r2SCAN + spin-orbit coupling run on CuYSrTe2S (space group Cmcm) finished: valence spin splitting = 0.00 meV, valence spin splitting coefficient α = 0.00 eV Å, conduction spin splitting = 0.00 meV, conduction spin splitting coefficient α = 0.00 eV Å
r2SCAN + spin-orbit coupling run on Zn2Tl3KF8 (space group P-3m1) finished: valence spin splitting = 0.00 meV, valence spin splitting coefficient α = 0.00 eV Å, conduction spin splitting = 0.00 meV, conduction spin splitting coefficient α = 0.00 eV Å
r2SCAN + spin-orbit coupling run on marcasite-type osmium ditelluride finished: valence spin splitting = 0.00 meV, valence spin splitting coefficient α = 0.00 eV Å, conduction spin splitting = 0.00 meV, conduction spin splitting coefficient α = 0.00 eV Å
r2SCAN + spin-orbit coupling run on Zr4Sr4O11 (space group Pm) finished: valence spin splitting = 0.00 meV, valence spin splitting coefficient α = 0.08 eV Å, conduction split off energy = 0.069 eV, conduction spin splitting = 0.00 meV
r2SCAN + spin-orbit coupling run on ZnKB3O6 (space group P-1) finished: valence spin splitting = 0.00 meV, valence spin splitting coefficient α = 0.00 eV Å, conduction spin splitting = 0.00 meV, conduction spin splitting coefficient α = 0.00 eV Å
r2SCAN + spin-orbit coupling run on YCaAsS (space group R3m) finished: valence spin splitting = 0.00 meV, conduction spin splitting = 0.00 meV, conduction spin splitting coefficient α = 0.11 eV Å
r2SCAN + spin-orbit coupling run on RbNaTlSb (space group R3m) finished: valence spin splitting = 230 meV, conduction spin splitting = 250 meV
r2SCAN + spin-orbit coupling run on WCePbO6 (space group P-31c) finished: valence spin splitting = 0.00 meV, valence spin splitting coefficient α = 0.00 eV Å, conduction spin splitting = 0.00 meV, conduction spin splitting coefficient α = 0.00 eV Å
r2SCAN + spin-orbit coupling run on HgRbI (space group P4/nmm) finished: valence spin splitting = 0.00 meV, valence spin splitting coefficient α = 0.00 eV Å, conduction spin splitting = 0.00 meV, conduction spin splitting coefficient α = 0.00 eV Å
r2SCAN + spin-orbit coupling run on Zn3TeO6 (zinc orthotellurate) (space group R3) finished: valence spin splitting = 19 meV, conduction spin splitting = 0.00 meV
r2SCAN + spin-orbit coupling run on C4H5NO3 (space group P212121) finished: valence spin splitting = 0.00 meV, conduction spin splitting = 0.00 meV
r2SCAN + spin-orbit coupling run on In2AuLiSe4 (space group I-42m) finished: valence spin splitting = 21 meV, valence spin splitting coefficient α = 0.67 eV Å, conduction spin splitting = 9 meV, conduction spin splitting coefficient α = 0.59 eV Å
r2SCAN + spin-orbit coupling run on BaMoO4 (space group P21/m) finished: valence spin splitting = 0.00 meV, valence spin splitting coefficient α = 0.00 eV Å, conduction spin splitting = 0.00 meV, conduction spin splitting coefficient α = 0.00 eV Å
r2SCAN + spin-orbit coupling run on Ba3GeN (space group C2/m) finished: valence spin splitting = 0.00 meV, valence spin splitting coefficient α = 0.00 eV Å, conduction spin splitting = 0.00 meV, conduction spin splitting coefficient α = 0.00 eV Å
r2SCAN + spin-orbit coupling run on Ra3Si6O12N2 (space group P-3) finished: valence spin splitting = 0.00 meV, valence spin splitting coefficient α = 0.00 eV Å, conduction spin splitting = 0.00 meV, conduction spin splitting coefficient α = 0.00 eV Å
r2SCAN + spin-orbit coupling run on NaAg5Cl6 (space group C2/m) finished: valence spin splitting = 0.00 meV, valence spin splitting coefficient α = 0.00 eV Å, conduction spin splitting = 0.00 meV, conduction spin splitting coefficient α = 0.00 eV Å
r2SCAN + spin-orbit coupling run on PbBrCl (lead bromochloride) (space group R-3m) finished: valence spin splitting = 0.00 meV, valence spin splitting coefficient α = 0.00 eV Å, conduction spin splitting = 0.00 meV, conduction spin splitting coefficient α = 0.00 eV Å
r2SCAN + spin-orbit coupling run on MgNaSbS3 (space group P21/m) finished: valence spin splitting = 0.00 meV, valence spin splitting coefficient α = 0.00 eV Å, conduction spin splitting = 0.00 meV, conduction spin splitting coefficient α = 0.00 eV Å
r2SCAN + spin-orbit coupling run on MgLiAsO4 (space group Cmcm) finished: valence spin splitting = 0.00 meV, valence spin splitting coefficient α = 0.00 eV Å, conduction spin splitting = 0.00 meV, conduction spin splitting coefficient α = 0.00 eV Å
r2SCAN + spin-orbit coupling run on NaI3O8 (space group P-4) finished: valence spin splitting = 0.00 meV, conduction spin splitting = 90 meV, conduction spin splitting coefficient α = 0.53 eV Å
r2SCAN + spin-orbit coupling run on ScYN2 (space group R-3m) finished: valence spin splitting = 0.00 meV, valence spin splitting coefficient α = 0.00 eV Å, conduction spin splitting = 0.00 meV, conduction spin splitting coefficient α = 0.00 eV Å
r2SCAN + spin-orbit coupling run on LaKRb2Br6 (space group P21/c) finished: valence spin splitting = 0.00 meV, valence spin splitting coefficient α = 0.00 eV Å, conduction spin splitting = 0.00 meV, conduction spin splitting coefficient α = 0.00 eV Å
r2SCAN + spin-orbit coupling run on Nb2LaFr3O8 (space group P-3m1) finished: valence spin splitting = 0.00 meV, valence spin splitting coefficient α = 0.00 eV Å, conduction spin splitting = 0.00 meV, conduction spin splitting coefficient α = 0.00 eV Å
r2SCAN + spin-orbit coupling run on BeRb2SiSe4 (space group Fddd) finished: valence spin splitting = 0.00 meV, valence spin splitting coefficient α = 0.00 eV Å, conduction spin splitting = 0.00 meV, conduction spin splitting coefficient α = 0.00 eV Å
r2SCAN + spin-orbit coupling run on RbZnSbCl6 (space group P312) finished: valence spin splitting = 15 meV, conduction spin splitting = 470 meV
r2SCAN + spin-orbit coupling run on In2Si2O7 (indium disilicate) (space group C2/m) finished: valence spin splitting = 0.00 meV, valence spin splitting coefficient α = 0.00 eV Å, conduction spin splitting = 0.00 meV, conduction spin splitting coefficient α = 0.00 eV Å
r2SCAN + spin-orbit coupling run on RhAl2Ac3O9 (space group P-3m1) finished: valence spin splitting = 0.00 meV, valence spin splitting coefficient α = 0.00 eV Å, conduction spin splitting = 0.00 meV, conduction spin splitting coefficient α = 0.00 eV Å
r2SCAN + spin-orbit coupling run on MgBa2P2 (space group Cmc21) finished: valence spin splitting = 0.00 meV, valence spin splitting coefficient α = 0.15 eV Å, conduction spin splitting = 0.00 meV
r2SCAN + spin-orbit coupling run on Al2BaTe2Se2 (space group Cccm) finished: valence spin splitting = 0.00 meV, valence spin splitting coefficient α = 0.00 eV Å, conduction spin splitting = 0.00 meV, conduction spin splitting coefficient α = 0.00 eV Å
r2SCAN + spin-orbit coupling run on GaIn3F6 (space group Fm-3m) finished: valence spin splitting = 0.00 meV, valence spin splitting coefficient α = 0.00 eV Å, conduction spin splitting = 0.00 meV, conduction spin splitting coefficient α = 0.00 eV Å
r2SCAN + spin-orbit coupling run on BaZn2B2O6 (space group P212121) finished: valence spin splitting = 5 meV, valence spin splitting coefficient α = 0.06 eV Å, conduction spin splitting = 0.00 meV
r2SCAN + spin-orbit coupling run on Y2O2(CN2) (yttrium oxycyanamide) (space group P-3m1) finished: valence spin splitting = 0.00 meV, valence spin splitting coefficient α = 0.00 eV Å, conduction spin splitting = 0.00 meV, conduction spin splitting coefficient α = 0.00 eV Å